| compound | symmetry | case | method | remark | result |
|---|---|---|---|---|---|
| Y4CSe2 | Cmmm | - | PET-OMAD-S (machine-learned potential) | - | atomic volume 24.4 Å³/atom |
| MgZn2V2O8 | C2/m | - | LDA | - | atomic volume 10.7 Å³/atom |
| orthorhombic LiRb₂As | Cmcm, #63 | (010) surface, t_film = 20.5 Å | rMS-RPBEl | - | ionisation energy 2.35 eV |
| monoclinic Mo₈NbTa₂ | C2/m, #12 | - | PET-OMat-S (machine-learned potential) | - | ΔEf -0.09 eV atom⁻¹ |
| tetragonal InZn₁₂ | I4/mmm, #139 | gallium substitutional on zinc (site 3 of 3), Ga doping level: 4.17% | HSE | - | near-Fermi-level density of states (DOS, window half-width ≈ 0.4 eV) 0.276 states/eV per atom |
| monoclinic AlPtW₄MoTi | Pm, #6 | - | EAM (force field) | - | incompressibility 259 GPa |
| La6RuPt2Pd | R3 | neutral Pt vacancy (next to 6 La and 1 Ru), 30-atom cell | GGA-PBEsol | - | near-Fermi-level density of states (DOS, window half-width ≈ 0.4 eV) 0.896 states/eV per atom |
| rhombohedral Cu₇Ag₂ | R3̄, #148 | (112̄0) surface, t_film = 4.6 Å | LDA | doubtful: the k-mesh, or the interpolation on it, may be too coarse | WF 4.90 eV |
| monoclinic YSrO | C2/m, #12 | - | HISS | - | calculated band gap 0.00 eV |
| monoclinic InAlCu₂S₄ | C2, #5 | - | HSE | - | calculated band gap 2.15 eV |
| tetragonal Pb₃SeTe₂ | P4/nmm, #129 | (110) surface, t_film = 9.6 Å | HSE | - | avg. NN distance rNN 3.099 Å; extent of the slab's atomic coordinates along the surface normal 6.488 Å; shortest nearest-neighbor distance 2.947 Å |
| rhombohedral InHf₂N | R3m, #160 | (112̄0) surface, t_film = 6.4 Å | r²SCAN+SOC | - | near-Fermi-level density of states (DOS, window half-width ≈ 0.2 eV) 0.487 states/eV per atom |
| GaAl7N8 | Fmm2 | neutral N vacancy (site 2 of 5), 64-atom cell | GAM | - | total spin moment ms of the cell 1 μB; highest spin moment of any atom 0.125 μB |
| ramsdellite titanium dioxide | Pnma, #62 | hydrogen substitutional on oxygen (site 2 of 2), substitution level 1/16 | rMS-RPBEl | doubtful: it includes the strain energy of another functional's geometry | ΔE_sub 3.89 eV |
| orthorhombic MnCaBaTe₃ | Cmcm, #63 | antimony substitutional on tellurium (6-fold site), substitution level 1/18 | r²SCAN | not the ground state | total spin moment ms of the cell 29 μB; highest spin moment of any atom 4.449 μB |
| tetragonal Al₂Cu₂Ag | P4/mbm, #127 | - | GGA-PBEsol | - | atomic volume 14.0 Å³/atom |
| GdPd2In | Fm-3m | - | BEEF-vdW | - | near-Fermi-level density of states (DOS, window half-width ≈ 0.4 eV) 0.652 states/eV per atom; near-EF spin polarization -11.39 %; highest spin moment of any atom 6.797 μB |
| tetragonal AlGa₃Sb₄ | P4̄m2, #115 | cadmium substitutional on gallium (site 1 of 2), substitution level 1/12 | HSE | - | calculated maximum gap around the Fermi energy 0.785 eV; calculated E_LUMO − E_HOMO 0.000 eV |
| ZrMoSi | Pnma | - | r²SCAN | - | lattice parameter a 6.981 Å; cell parameter along the b axis 3.528 Å; length of lattice vector c 8.221 Å |
| monoclinic Cu₄CdBaO₆ | C2/m, #12 | - | r²SCAN | - | atomic volume 13.4 Å³/atom |
| triclinic Pb₂Ag₃CuTe₆ | P1, #1 | - | PET-MAD-S 1.6 (machine-learned potential) | - | polycrystalline shear modulus in the Voigt-Reuss-Hill approximation 7.63 GPa; E_VRH 21.52 GPa; highest phonon frequency at q = 0 for the cell used in the calculation 173.5 cm^-1; mixing enthalpy with respect to Imm2 Cu₂PbTe₃ and Imm2 Ag₂PbTe₃ -0.790 meV atom⁻¹; Poisson's ratio νH in the Hill approximation 0.411; aggregate compressional wave velocity VP 2.788 km/s |
| tetragonal Fe₂LiNaP₂ | P4mm, #99 | antimony substitutional on phosphorus (site 2 of 2), substitution level 1/8 | r²SCAN | - | lattice parameter a 3.761 Å; length of lattice vector c 6.489 Å; average distance from the impurity site to the 4 nearest atoms 2.491 Å; relative change in volume per atom 3.196 % |
| rhombohedral Al₈C₃N₄ | R3̄m, #166 | arsenic substitutional on aluminum (next to 1 N), substitution level 1/24 | HSE | - | near-Fermi-level density of states (DOS, window half-width ≈ 0.4 eV) 0.105 states/eV per atom |
| Cu2CoGeS4 | I-42m | Cd substituting for Cu, 1 in 8 | WC | not the ground state | total spin moment ms of the cell 10.98 μB; highest spin moment of any atom 1.949 μB |